DFT results

ωB97M-V//r²SCAN+rVV10 predicts that atomic H adsorbed on Si0.5Ge0.5(100)-(2×1), with one Cl on each dimer atom (0.82 adsorbates per nm²) (remark: not checked against measurements; one random arrangement of the alloy; a bond of the surface opens) has an E_ads (negative for stable adsorption) of -1.56 eV and an energy of adsorption from half an isolated H2 molecule of 0.80 eV.

r²SCAN+rVV10 gives La/Ta co-substituted HfO2 (monoclinic, P21/c) with cation fractions of 6.25% and 6.25%, respectively (on a (001) polar-phase template at +2% epitaxial strain, in its own energetically favored orientation, one Hf28La2Ta2O64 quasirandom configuration) a volume per cation site of 35.14 Å³ and a mean in-plane stress (tensile positive) of 0.0 GPa.

r2SCAN gives aluminium nitride [#186] (wurtzite phase, (0001) biaxial tension, equal in-plane strains, zero stress normal to the plane) an interatomic distance of the most elongated Al-N neighbor pair at 7% applied biaxial strain of 1.969 Å, an interatomic distance of the most elongated Al-N neighbor pair at 7.5% applied biaxial strain of 1.971 Å, an interatomic distance of the most elongated Al-N neighbor pair at 7.8% applied biaxial strain of 1.970 Å and an interatomic distance of the most elongated Al-N neighbor pair at 8% applied biaxial strain of 1.936 Å.

r²SCAN ΔSCF on HSE06 geometries gives an O atom (bonded to 2 Si at 1.63 to 1.64 Å with an angle of 132°; 2.5 Å from the defect's centre; 2.8 Å into the amorphous SiO2 from the interface) at an O vacancy (charge 0; 2.7 Å into the amorphous SiO2 from the interface) in a stack of SiO2 on Si0.75Ge0.25(001) strained to Si (remark: atoms' shifts narrowly missed their lab check; one small model of the interface; the alloy is an ordered stand-in) an O 1s core-level shift with respect to the mean binding energy in the interior of a-SiO2 without the defect of -0.49 eV.